| compound | space group | system | functional | remark | result |
|---|---|---|---|---|---|
| monoclinic RbLaW2O8 (rubidium lanthanum tungstate) | C2/m | free holes | r2SCAN + SOC | The holes are so heavy that they may hop rather than move in bands, which the calculation assumes | highest power factor over relaxation time (300 K) 6.5 ×10¹⁰ W/(m K² s); highest power factor over relaxation time (600 K) 6.2 ×10¹⁰ W/(m K² s); highest power factor over relaxation time (900 K) 6.5 ×10¹⁰ W/(m K² s) |
| Ba3TeSe2 | P-3m1 | at 300 K | r2SCAN+rVV10 | - | median free path (heat carriers) 30 nm; median speed (heat carriers) 1.7 km/s; median lifetime (heat carriers) 16 ps |
| tetragonal Hf2Ba3O5S2 | I4/mmm | - | r²SCAN | - | vibrational free energy (50 K) 44 meV/atom; vibrational free energy (100 K) 41 meV/atom; vibrational free energy (200 K) 26 meV/atom; vibrational free energy (298 K) 1 meV/atom; vibrational free energy (600 K) -115 meV/atom; vibrational free energy (1000 K) -327 meV/atom |
| BaSr5S6 | C2/m | at 600 K | r2SCAN+rVV10 | - | lattice thermal conductivity (a) 3.2 W/(m K); lattice thermal conductivity (b) 3.1 W/(m K); lattice thermal conductivity (c) 3.4 W/(m K) |